| formula | symmetry | case | method | result |
|---|---|---|---|---|
| monoclinic Mg₄CdZnO₆ | P2/m | 4 GPa | DFT-PBEsol | static relative permittivity 14.7 |
| ScAlN2 | P4/mmm | +2% uniaxial strain along [100] | GW (G₀W₀@PBE) | theoretical lowest direct band-gap energy E_dir 1.664 eV |